{"formula": "NiFr2H4", "sg": "P42/mnm", "xc": "DFT-r2SCAN", "Bader volume averaged over Fr sites [Å3]": 44.7, "Bader volume averaged over Ni sites [Å3]": 20.1, "Bader volume averaged over H sites [Å3]": 11.3}
{"formula": "La2Mg2Ru", "sg": "I4/mmm", "xc": "DFT-r2SCAN", "average Bader charge of La [e]": 1.02, "average Bader charge of Mg [e]": -0.23, "average Bader charge of Ru [e]": -1.57}